DFT results

Task: estimate the PET-OMAD-S (machine-learned potential) result for Hf₂PdCu₃ in P4mm.
Answer: bulk modulus 143 GPa

Q: What does DFT-PBEsol give for LaCuGa₂Al₄ in P4/mmm?
A: The bulk modulus is 88 GPa.

Task: estimate the PET-MAD-S 1.6 (machine-learned potential) result for Ca2Ir3Si in R-3m.
Answer: bulk modulus 156 GPa

Task: estimate the DFT-PBEsol result for ordered In₀.₅Ga₀.₅BN₂ in I4̄2m.
Answer: bulk modulus 239 GPa

Task: estimate the DFT-PBEsol result for TaCoPtZn in I4̄m2.
Answer: bulk modulus 237 GPa

Task: estimate the PET-MAD-S 1.6 (machine-learned potential) result for Lu2Zn2AsSbO2 in P4mm.
Answer: bulk modulus 78 GPa

Q: What does DFT (r2SCAN) give for GdAgGa2Al in I-4m2?
A: The bulk modulus is 89 GPa.

Task: estimate the DFT-PBEsol result for HfTaNbC₃ in P3̄m1.
Answer: bulk modulus 304 GPa

Task: estimate the PET-OMat-S (machine-learned potential) result for LaMo5 in P4/mmm.
Answer: bulk modulus 148 GPa

Q: What does PET-OMat-S (machine-learned potential) give for PdIn₂SnBi in P3m1?
A: The bulk modulus is 48 GPa.

Q: What does MACE-MPA-0+D3(BJ) (machine-learned potential) give for YSbOS₂ in P4/nmm?
A: The bulk modulus is 63 GPa.

Q: What does PET-OMAD-S (machine-learned potential) give for Ir3Te8 in R-3?
A: The bulk modulus is 80 GPa.

Task: estimate the hybrid DFT (HSE06) result for IrZn₂Ge in P6₃/mmc.
Answer: bulk modulus 150 GPa

Task: estimate the PET-MAD-S 1.6 (machine-learned potential) result for Ge4SnTe5 in R-3m.
Answer: bulk modulus 46 GPa

Task: estimate the PET-OMat-S (machine-learned potential) result for ordered Hf₀.₅Zr₀.₅RhAs in P4̄m2.
Answer: bulk modulus 140 GPa

Task: estimate the DFT-PBEsol result for ZrNbMoN₃ in P3̄m1.
Answer: bulk modulus 317 GPa

Task: estimate the PET-OMAD-S (machine-learned potential) result for half-Heusler HfCoBi in F-43m.
Answer: bulk modulus 131 GPa

Task: estimate the SevenNet-l3i5 (machine-learned potential) result for Li₂SiSeS₂ in Cc.
Answer: bulk modulus 28 GPa

Q: What does DFT-PBEsol give for Y₂Ni₂Te in P6̄m2?
A: The bulk modulus is 86 GPa.

Q: What does MACE-MPA-0 (machine-learned potential) give for ordered Sc₃Pt₂Al₀.₅Ga₀.₅ in C2/m?
A: The bulk modulus is 110 GPa.

Q: What does DFT-PBEsol give for MgBi₂ in I4₁22?
A: The bulk modulus is 30 GPa.

Q: What does rev-vdW-DF2 give for BTeF in R3m?
A: The bulk modulus is 27 GPa.

Q: What does DFT-PBEsol give for ScTiP2 in P4/mmm?
A: The bulk modulus is 123 GPa.

Task: estimate the hybrid DFT (HSE06) result for Ca₃MgAg₂ in P4/mmm.
Answer: bulk modulus 29 GPa

Q: What does DFT-PBEsol give for MgRh₅ in P6̄2m?
A: The bulk modulus is 218 GPa.

Q: What does PET-MAD-S 1.6 (machine-learned potential) give for Sn2Ge5C in R3m?
A: The bulk modulus is 44 GPa.

Task: estimate the PET-OMat-S (machine-learned potential) result for InAl3B2P6 in P3m1.
Answer: bulk modulus 88 GPa

Q: What does AM05 give for Hf₂NbBi in P4/mmm?
A: The bulk modulus is 126 GPa.

Q: What does hybrid DFT (HSE06) give for MgYPd₂ in P4/mmm?
A: The bulk modulus is 90 GPa.

Q: What does DFT-PBEsol give for CsSnFBr2 in P21/m?
A: The bulk modulus is 15 GPa.

Task: estimate the DFT-PBEsol result for ordered KMg₀.₅Zn₀.₅AuSe₂ in C222.
Answer: bulk modulus 23 GPa

Q: What does DFT-PBEsol give for Ba₂MgInZn₂Ga₄ in C222?
A: The bulk modulus is 50 GPa.